First-principles data

Q: What does DFT-r2SCAN give for Ti₈CN₇ [Fm3̄m, no. 225]?
A: The highest lattice vibrational frequency is 677 cm^-1, the mean phonon frequency is 405 cm^-1, the first-moment Debye temperature is 776 K, the largest gap in the vibrational density of states (VDOS) is 143 cm^-1, the vibrational energy at 0 K is 75.2 meV per atom and the specific heat at constant volume at 298 K is 0.586 J/g·K.

Q: What does r2SCAN+rVV10 give for CuCrP₂S₆ [P2₁/c, no. 14]?
A: The highest lattice vibrational frequency is 619 cm^-1, the highest longitudinal-optic mode frequency at the Brillouin zone centre is 614 cm^-1, the mean phonon frequency is 275 cm^-1, the first-moment Debye temperature is 528 K, the largest gap in the vibrational density of states (VDOS) is 73 cm^-1 and the vibrational energy at 0 K is 51.2 meV per atom.

Task: estimate the DFT-r2SCAN result for HgGa4As4S [R3m].
Answer: highest lattice vibrational frequency 373 cm^-1, highest longitudinal-optic mode frequency at the Brillouin zone centre 373 cm^-1, mean phonon frequency 175 cm^-1, first-moment Debye temperature 336 K, largest gap in the vibrational density of states (VDOS) 53 cm^-1 and vibrational energy at 0 K 32.6 meV per atom

Task: estimate the DFT-r2SCAN result for BaPtRuO₆ [P312, no. 149] (remark: may be too low, without LO-TO splitting).
Answer: highest lattice vibrational frequency 666 cm^-1

Q: What does r2SCAN+rVV10 give for BaSrMnS₃ [Pnma, no. 62]?
A: The highest lattice vibrational frequency is 324 cm^-1, the mean phonon frequency is 168 cm^-1, the first-moment Debye temperature is 322 K, the largest gap in the vibrational density of states (VDOS) is 8 cm^-1, the vibrational energy at 0 K is 31.2 meV per atom and the specific heat at constant volume at 298 K is 0.373 J/g·K.

Q: What does r2SCAN+rVV10 give for zinc-blende AlSb?
A: The highest lattice vibrational frequency is 346 cm^-1, the highest longitudinal-optic mode frequency at the Brillouin zone centre is 337 cm^-1, the mean phonon frequency is 200 cm^-1, the first-moment Debye temperature is 383 K, the largest gap in the vibrational density of states (VDOS) is 136 cm^-1 and the vibrational energy at 0 K is 37.1 meV per atom.
Experimentally, it has a zone-centre LO phonon of 340 cm⁻¹ (300 K) and a Debye temperature of 292 K (referred to 0 K).

Task: estimate the r2SCAN+U result for NiPd₂F₉ [P321, no. 150] (remark: has imaginary modes; may be too low, without LO-TO splitting).
Answer: highest lattice vibrational frequency 623 cm^-1

Q: What does r2SCAN+U give for Sr₂V₃O₉ [Cc, no. 9]?
A: The highest lattice vibrational frequency is 979 cm^-1, the highest longitudinal-optic mode frequency at the Brillouin zone centre is 976 cm^-1, the mean phonon frequency is 375 cm^-1, the first-moment Debye temperature is 719 K, the largest gap in the vibrational density of states (VDOS) is 220 cm^-1 and the vibrational energy at 0 K is 69.7 meV per atom.

Q: What does DFT-r2SCAN give for LiH₃As₂O₇ [C2/m, no. 12]?
A: The highest lattice vibrational frequency is 3580 cm^-1, the highest longitudinal-optic mode frequency at the Brillouin zone centre is 3580 cm^-1, the mean phonon frequency is 717 cm^-1, the first-moment Debye temperature is 1375 K, the largest gap in the vibrational density of states (VDOS) is 1440 cm^-1 and the vibrational energy at 0 K is 133.3 meV per atom.

Q: What does r2SCAN+rVV10 give for MgGaAlTe₂Se₂ [P1, no. 1]?
A: The highest lattice vibrational frequency is 368 cm^-1, the highest longitudinal-optic mode frequency at the Brillouin zone centre is 368 cm^-1, the mean phonon frequency is 170 cm^-1, the first-moment Debye temperature is 326 K, the largest gap in the vibrational density of states (VDOS) is 33 cm^-1 and the vibrational energy at 0 K is 31.6 meV per atom.

Q: What does DFT-r2SCAN give for Y₂Pd₂O₇ [Fd3̄m, no. 227]?
A: The highest lattice vibrational frequency is 679 cm^-1, the highest longitudinal-optic mode frequency at the Brillouin zone centre is 665 cm^-1, the mean phonon frequency is 376 cm^-1, the first-moment Debye temperature is 722 K, the largest gap in the vibrational density of states (VDOS) is 33 cm^-1 and the vibrational energy at 0 K is 70.0 meV per atom.

Task: estimate the r2SCAN+rVV10 result for Ga2ZrI6 [R-3].
Answer: highest lattice vibrational frequency 203 cm^-1, highest longitudinal-optic mode frequency at the Brillouin zone centre 203 cm^-1, mean phonon frequency 85 cm^-1, first-moment Debye temperature 162 K, largest gap in the vibrational density of states (VDOS) 35 cm^-1 and vibrational energy at 0 K 15.7 meV per atom